Computed values

When BiS2 [C2/m] (scheme: MBD-FI, parts: layers) is calculated with HSE06 without dispersion (on r2SCAN+D4's structures), the exfoliation energy (HSE06, no vdW correction) is 5.7 meV/Å^2. When Hf3Se2 [I4/mmm, no. 139] (scheme: MBD-FI, parts: layers) is calculated with the tool for HSE06 with many-body dispersion, the exfoliation energy (HSE06, no vdW correction) is 0.0 meV/Å^2.